Task: estimate the PBEsol on HSE06 geometries result for Ta on Hf's site in HfO2 [Pca21] (charge -2, spin 1/2, about C1 symmetry, nucleus: Hf with 7 O at 2.05 to 2.44 Å, 3.09 Å from the atom with the most spin) (remark: hardly checked against measurements for such a metal; this charge is never the stable one; the electron may be partly the host's own; the isotropic part lacks core polarization).
Answer: isotropic ¹⁷⁷Hf hyperfine coupling a 26.3 MHz and axial ¹⁷⁷Hf hyperfine coupling b (A∥ = a + 2b) 4.48 MHz